Computed values

tetragonal Ti₃Ir₂Zn in No. 123 by r2SCAN -> position of the reflectivity dip 440 nm, R at the reflectance dip 43 %
Ag2ZnSiTe4 in I-4 by r²SCAN+rVV10 shifted to the HSE06 gap -> n_∞ 2.96, optical dielectric constant 8.74, real part of the complex refractive index at 589 nm 3.60, long-wavelength birefringence 0.020, birefringence (λ = 589 nm) 0.025, direct absorption onset at α = 1 μm⁻¹ 1.72 eV
monoclinic ScZr₅C₆ in No. 12 by r2SCAN -> rigidity modulus 153 GPa, tensile modulus 371 GPa, Poisson's coefficient ν 0.22, density 6.09 g cm⁻³, bulk modulus 217 GPa, Ranganathan–Ostoja-Starzewski anisotropy index 0.01
LaRuIrB2 in I-4m2 by r2SCAN -> K_0 134 GPa
Ir(SH)S in R3m by r²SCAN + SOC -> valence-band spin-splitting energy 45 meV, spin splitting of the conduction band 27 meV
YbB12 in Fm-3m by r2SCAN -> real part of the dielectric function at 633 nm 5.8, absorptive part ε_2 of the complex permittivity for 633 nm light 10
Mg2AuGa in P21/m by r2SCAN -> theoretical bandgap 0.00 eV
tetragonal Hf₂Ge in No. 140 by r2SCAN -> imaginary part of the dielectric constant due to interband transitions at 3 eV 15, imaginary part of the dielectric constant due to interband transitions at 5 eV 9.5
tetragonal SrCu₁₁ in No. 141 by r2SCAN -> formation energy per atom -0.01 eV per atom
tetragonal CaCu₂F₈ in No. 97 by r2SCAN -> rigidity modulus 7.0 GPa, tensile modulus 19.8 GPa, Poisson's coefficient ν 0.42, density 3.66 g cm⁻³, bulk modulus 38.4 GPa, Ranganathan–Ostoja-Starzewski anisotropy index 13
CsScSe4 in P4/nbm by r²SCAN+rVV10 -> m_e* 0.65 m_0
Fe6Ge2P in P-62m by r2SCAN -> formation energy per atom -0.11 eV per atom